Computed values

| Formula | Space group | Case | Method | Remark | Result |
|---|---|---|---|---|---|
| gaseous SiH3(NC4H8) | - | name: (pyrrolidino)silane | binary-encounter-Bethe (BEB) theory on G0W0 levels//ωB97X-D3(BJ) | not checked against measurements | electron-impact ionization rate constant (Maxwellian EEDF, T_e = 2 eV) 4.3e-16 m³/s; electron-impact ionization rate constant (Maxwellian EEDF, T_e = 3 eV) 3.5e-15 m³/s; electron-impact ionization rate constant (Maxwellian EEDF, T_e = 5 eV) 2.3e-14 m³/s; electron-impact ionization rate constant (Maxwellian EEDF, T_e = 10 eV) 1.2e-13 m³/s |
| alpha-Al2O3 | R-3c, #167 | Al-site Ag, charge 0, spin 1, about C3 symmetry, nucleus: Al with 6 O at 1.86 to 1.99 Å, 2.72 Å from the atom with the most spin | DD-PBE0 on HSE06 geometries | - | quadrupole coupling constant C_Q(²⁷Al) 3.29 MHz; site spin magnetisation (Voronoi-cell integration) -0.005 electrons |